First-principles data

r2SCAN+D4 predicts that the (100) surface of InBi3Te4 (space group I4/mmm) (12.8 Å film) has an E_surf of 0.31 J/m².
DFT-PBEsol gives the (10-10) surface of Sc₆Sn₂Si (space group P-62m) (slab thickness = 19.9 Å) an E_surf of 1.42 J/m².
r2SCAN+SOC predicts that the (111) surface of ordered W₀.₅Mo₀.₅ (space group Fd-3m) (slab thickness = 3.6 Å) has an E_surf of 3.71 J/m².
DFT-PBEsol predicts that the (10-10) surface of Ta₂Co₃Sn (space group P6₃/mmc) (slab thickness = 4.3 Å) has an E_surf of 3.03 J/m².
DFT (r2SCAN) predicts that the (010) surface of IrCo₅Al₆ (space group Cmmm) (slab thickness = 6.1 Å) has an E_surf of 2.50 J/m².
DFT (r2SCAN) gives the (101) surface of Ag₉Cu (space group P4/m) (slab thickness = 10.1 Å) an E_surf of 1.13 J/m².
DFT (r2SCAN) gives the (100) surface of B₃N₂As (space group I-4m2) (slab thickness = 8.5 Å) an E_surf of 0.37 J/m².
PBEsol+D3 predicts that the (010) surface of SnSeTe (space group Pnma) (slab thickness = 8.1 Å) (remark: doubtful: it includes the strain energy of another functional's geometry) has an E_surf of 0.39 J/m².